DFT results

| formula | functional | remark | intrinsic activation energy of the surface step, from the adsorbed reactant [eV] |
|---|---|---|---|
| CHNH(a) → CNH(a) + H(a) on the Ru(0001) facet | r2SCAN+rVV10//rev-vdW-DF2 | the same calculation in rev-vdW-DF2 missed its lab check | 0.71 |